Q: What does RPBE give for S diffusion along the (11-24)[1-100] symmetric tilt grain boundary in hcp Ru (remark: the same calculation in r2SCAN missed its lab check)?
A: The energy barrier for migration along [1-100] of the pair formed by S on a Ru site and a Ru vacancy is 2.07 eV, the energy barrier for S interstitial or interstitialcy migration along [1-100] is 1.89 eV and the energy barrier for S interstitial or interstitialcy migration along [22-4-3] is 1.83 eV.